First-principles data

According to SOGGA, Zr<sub>3</sub>N<sub>2</sub> (R-3m) has an energy of formation of -1.6 eV per atom.
According to WC, RuIr5 (Cmmm) (+3% biaxial strain in the (001) plane) has a calculated band gap of 0.0 eV.